Computed values

## Co4Ga2O9 [P-3c1]
HSE results
calculated band gap: 3.60 eV